## Zr4AsTe3 [No. 187]
r2SCAN meta-GGA results
crystal density: 7.31 g cm⁻³
formation energy with respect to competing phases: 37 meV per atom
E_coh per atom: 5.13 eV/atom
electronic density of states at the Fermi level N(EF): 0.41 per eV per atom